| Formula | System | Theory | Remark | Result |
|---|---|---|---|---|
| amorphous SiO2 with 4.1 OH/nm² | reaction [C4H10O2Si]H* + MoO2Cl2 → [C4H10O2Si]MoO2Cl* + HCl at a full inhibitor layer of butyltrihydroxysilane (bound by Si(nBu)(OH)3 + H* → SiC4H11O2* + H2O; 2.8 per nm²), 1.45 nm² slab cell, gas phase at 10 Pa | transition-state theory on HSE06-D3(BJ)//r2SCAN+rVV10 | not checked against measurements; one patch of a glass that a learned potential made; the slab has a lower form; with estimated vibrations | log₁₀ of the net reaction rate per surface site (s⁻¹) at 250 °C, side reactions ignored 1.2; log₁₀ of the net reaction rate per surface site (s⁻¹) at 400 °C, side reactions ignored 0.7; log₁₀ of the net reaction rate per surface site (s⁻¹) at 550 °C, side reactions ignored 0.5 |
| clean W(110) surface | reaction C4H9* + H2 → C4H10 + H* at a full inhibitor layer of butanethiol (bound by BuSH → C4H9* + S* + ½ H2; 2.7 per nm²), 1.48 nm² slab cell, gas phase at 10 Pa | transition-state theory on rev-vdW-DF2//r2SCAN+rVV10 | r2SCAN+rVV10 missed its lab check on layers' densities and losses; a higher saddle may lie on the way; the loss may only thin the layer | log₁₀ of the net reaction rate per surface site (s⁻¹) at 150 °C, side reactions ignored 0.5; log₁₀ of the net reaction rate per surface site (s⁻¹) at 250 °C, side reactions ignored 1.7; log₁₀ of the net reaction rate per surface site (s⁻¹) at 350 °C, side reactions ignored 1.9; log₁₀ of the net reaction rate per surface site (s⁻¹) at 450 °C, side reactions ignored 2.1 |
| clean Mo(110) surface | reaction MoCl5 → MoCl4* + Cl* at a full inhibitor layer of acetone (bound by acetone → C3H5O* + ½ H2; 4.6 per nm²), 1.54 nm² slab cell, gas phase at 10 Pa | transition-state theory on optB88-vdW//r2SCAN+rVV10 | not checked against measurements; each molecule is taken to wait as the bound ion; from a constrained structure, not a true saddle; the adsorbed precursor is ionized, so this holds only at about one per cell; the inhibitors move aside, over an unknown barrier; the product can fall back, so it assumes a further step that takes 1 s; with estimated vibrations | log₁₀ of the net reaction rate per surface site (s⁻¹) at 250 °C, side reactions ignored -1.6; log₁₀ of the net reaction rate per surface site (s⁻¹) at 400 °C, side reactions ignored -2.8; log₁₀ of the net reaction rate per surface site (s⁻¹) at 550 °C, side reactions ignored -4.9 |
| amorphous Si3N4 with surface densities of 4.3 NH2 and 4.3 NH per nm² | reaction N-H* + HfCp(OMe)3 → N-Hf(C5H5)(OMe)2* + MeOH (HfCp(OMe)3 = (cyclopentadienyl)trimethoxohafnium) at a full inhibitor layer of acetylacetone (enol) (bound by Hacac + NH2* → C5H7O2* + NH3; 3.4 per nm²), less one molecule per cell,, 1.16 nm² slab cell, gas phase at 10 Pa | transition-state theory on rev-vdW-DF2//r2SCAN+rVV10 | not checked against measurements; its edge-sharing tetrahedra may be unusually reactive; one patch of a glass that a learned potential made; the slab has a lower form; with estimated vibrations | log₁₀ of the net reaction rate per surface site (s⁻¹) at 150 °C, side reactions ignored -19.9; log₁₀ of the net reaction rate per surface site (s⁻¹) at 250 °C, side reactions ignored -17.3; log₁₀ of the net reaction rate per surface site (s⁻¹) at 350 °C, side reactions ignored -15.4 |
| clean Ru(0001) surface | reaction [C2H3O2]* + Ru(dmbd)(CO)3 → [C2H3O2]Ru(dmbd)(CO)2* + CO (Ru(dmbd)(CO)3 = tricarbonyl(2,3-dimethylbutadiene)ruthenium) at a full inhibitor layer of acetic acid (bound by AcOH → C2H3O2* + ½ H2; 7.6 per nm²), 1.57 nm² slab cell, gas phase at 10 Pa | transition-state theory on rev-vdW-DF2//r2SCAN+rVV10 | not checked against measurements; an unconfirmed saddle; with estimated vibrations | log₁₀ of the net reaction rate per surface site (s⁻¹) at 150 °C, side reactions ignored -27.8; log₁₀ of the net reaction rate per surface site (s⁻¹) at 250 °C, side reactions ignored -23.0; log₁₀ of the net reaction rate per surface site (s⁻¹) at 350 °C, side reactions ignored -19.7 |
| amorphous HfO2 with 6.7 OH/nm² | reaction C3H9OSi* + H* → C3H10OSi at a full inhibitor layer of (dimethylamino)trimethylsilane (bound by SiMe3(NMe2) + H* → SiC3H9* + C2H7N; 2.5 per nm²), A = 1.19 nm² per cell | transition-state theory on HSE06-D3(BJ)//r2SCAN+rVV10 | r2SCAN+rVV10 missed its lab check on layers' densities and losses; one patch of a glass that a learned potential made | log₁₀ of the net reaction rate per surface site (s⁻¹) at 150 °C, side reactions ignored -8.2; log₁₀ of the net reaction rate per surface site (s⁻¹) at 250 °C, side reactions ignored -3.1; log₁₀ of the net reaction rate per surface site (s⁻¹) at 350 °C, side reactions ignored 0.3; log₁₀ of the net reaction rate per surface site (s⁻¹) at 450 °C, side reactions ignored 2.7 |
| TiN(111) covered by a complete O layer continuing the N sublattice, with H on one third of the O atoms | reaction Mo(MeCp)(CO)2(NO) → Mo(MeCp)(CO)(NO)* + CO (Mo(MeCp)(CO)2(NO) = dicarbonyl(methylcyclopentadienyl)(nitrosyl)molybdenum), 0.93 nm² slab cell, gas phase at 10 Pa | transition-state theory on optB88-vdW//r2SCAN+rVV10 | r2SCAN+rVV10 missed its lab check on sticking probabilities; with estimated vibrations | log₁₀ of the net reaction rate per surface site (s⁻¹) at 150 °C, side reactions ignored -10.9; log₁₀ of the net reaction rate per surface site (s⁻¹) at 250 °C, side reactions ignored -9.2; log₁₀ of the net reaction rate per surface site (s⁻¹) at 350 °C, side reactions ignored -8.0; log₁₀ of the net reaction rate per surface site (s⁻¹) at 450 °C, side reactions ignored -7.1 |
| amorphous Al2O3 with 7.2 OH/nm² | reaction O-H* + MoO2Cl2 → O-MoO2Cl* + HCl at a full inhibitor layer of trichloro(propyl)silane (bound by Si(nPr)Cl3 + H* → SiC3H7Cl2* + HCl; 2.7 per nm²), less one molecule per cell,, 1.11 nm² slab cell, gas phase at 10 Pa | transition-state theory on rev-vdW-DF2//r2SCAN+rVV10 | not checked against measurements; a higher saddle may lie on the way; one patch of a glass that a learned potential made; the slab has a lower form; with estimated vibrations | log₁₀ of the net reaction rate per surface site (s⁻¹) at 250 °C, side reactions ignored 1.4; log₁₀ of the net reaction rate per surface site (s⁻¹) at 400 °C, side reactions ignored 0.8; log₁₀ of the net reaction rate per surface site (s⁻¹) at 550 °C, side reactions ignored 0.4 |
| amorphous TiO2 with 4.1 OH per nm² | reaction MoCl5 → MoCl4* + Cl* at a full inhibitor layer of butylphosphonic acid (bound by BuPO3H2 + OH* → PC4H10O3* + H2O; 3.4 per nm²), 1.46 nm² cell, gas at 10 Pa | transition-state theory on rev-vdW-DF2//r2SCAN+rVV10 | not checked against measurements; a higher saddle may lie on the way; a product has no bond to the surface, and might desorb; a surface atom is drawn up, over an unknown barrier; an unconfirmed saddle; one patch of a glass that a learned potential made; the product can fall back, so it assumes a further step that takes 1 s; with estimated vibrations | log₁₀ of the net reaction rate per surface site (s⁻¹) at 250 °C, side reactions ignored -10.3; log₁₀ of the net reaction rate per surface site (s⁻¹) at 400 °C, side reactions ignored -8.7; log₁₀ of the net reaction rate per surface site (s⁻¹) at 550 °C, side reactions ignored -9.4 |
| bare Cu(111) | reaction HfCp(NMe2)3 → Hf(C5H5)(NMe2)2* + NMe2* (HfCp(NMe2)3 = (cyclopentadienyl)tris(dimethylamido)hafnium) at a full inhibitor layer of acetylacetone (enol) (bound by Hacac → C5H7O2* + ½ H2; 2.7 per nm²), 1.48 nm² cell, gas at 10 Pa | transition-state theory on optB88-vdW//r2SCAN+rVV10 | not checked against measurements; a structure isn't fully relaxed; from a constrained structure, not a true saddle; the final products' energy is unknown; the inhibitors move aside, over an unknown barrier; with estimated vibrations | log₁₀ of the net reaction rate per surface site (s⁻¹) at 150 °C, side reactions ignored -22.8; log₁₀ of the net reaction rate per surface site (s⁻¹) at 250 °C, side reactions ignored -19.5; log₁₀ of the net reaction rate per surface site (s⁻¹) at 350 °C, side reactions ignored -17.2 |
| bare Co(0001) | reaction HfCl4 → HfCl3* + Cl* at a full inhibitor layer of aniline (bound by aniline → C6H6N* + ½ H2; 2.0 per nm²), less one molecule per cell,, 1.47 nm² cell, gas at 10 Pa | transition-state theory on rev-vdW-DF2//r2SCAN+rVV10 | not checked against measurements; an unconfirmed saddle; the product can fall back, so it assumes a further step that takes 1 s; with estimated vibrations | log₁₀ of the net reaction rate per surface site (s⁻¹) at 150 °C, side reactions ignored -0.3; log₁₀ of the net reaction rate per surface site (s⁻¹) at 250 °C, side reactions ignored 0.0; log₁₀ of the net reaction rate per surface site (s⁻¹) at 350 °C, side reactions ignored 0.2 |
| hydroxylated m-ZrO2(-111), bridging OH coverage 4.5 nm⁻² | reaction O-H* + MoCl5 → O-MoCl4* + HCl at a full inhibitor layer of bis(dimethylamino)dimethylsilane (bound by SiMe2(NMe2)2 + H* → SiC4H12N* + C2H7N; 2.3 per nm²), 1.33 nm² slab cell, gas phase at 10 Pa | transition-state theory on optB88-vdW//r2SCAN+rVV10 | not checked against measurements; a structure isn't fully relaxed; from a constrained structure, not a true saddle; the final products' energy is unknown; the reference layer relaxed to a lower form; with estimated vibrations | log₁₀ of the net reaction rate per surface site (s⁻¹) at 250 °C, side reactions ignored -28.6; log₁₀ of the net reaction rate per surface site (s⁻¹) at 400 °C, side reactions ignored -22.3; log₁₀ of the net reaction rate per surface site (s⁻¹) at 550 °C, side reactions ignored -18.3 |